Computed values

Within HSE, gray antimony (Sb) ((10-10) biaxial strain, ε = -3%) is found to have a min. optical phonon freq. at Γ (imag. as negative) of 99.00 cm^-1.

Pb3SnSe3Te (R3m) (-3% biaxial strain in the (0001) plane) was studied in GGA-PBEsol, where its min. optical phonon freq. at Γ (imag. as negative) equals 40.87 cm^-1.

Within DFT-LDA, Ni2AuIn (P4/mmm) is found to have a min. optical phonon freq. at Γ (imag. as negative) of 102.2 cm^-1.

Within PET-MAD-S 1.6+D3(BJ) (machine-learned potential), BeCaBaSb2 (Cmc2_1) (P = 0.5 GPa) is found to have a min. optical phonon freq. at Γ (imag. as negative) of 58.33 cm^-1.

InGa5PBi5 (P3m1) was studied in PET-MAD-S 1.6 (machine-learned potential), where its min. optical phonon freq. at Γ (imag. as negative) equals 21.12 cm^-1.

In2ScLaN4 (C2/m) was studied in GGA-PBEsol, where its min. optical phonon freq. at Γ (imag. as negative) equals 98.27 cm^-1, its mean electronic dielectric constant ε_∞ equals 9.874 and its orientationally averaged refractive index in the long-wavelength limit equals 3.142.

Within r²SCAN, FeMn3Lu2 (R-3m) (remark: doubtful) is found to have a min. optical phonon freq. at Γ (imag. as negative) of -80.22 cm^-1.

Within SevenNet-0 (machine-learned potential), Y5SbP4 (Immm) (+2.25% shear strain between [010] and [001]) is found to have a min. optical phonon freq. at Γ (imag. as negative) of 55.15 cm^-1.